formula, case, functional, r(Os-F) [Å]
gaseous OsF, name: osmium monofluoride, ωB97X-D3(BJ), 1.823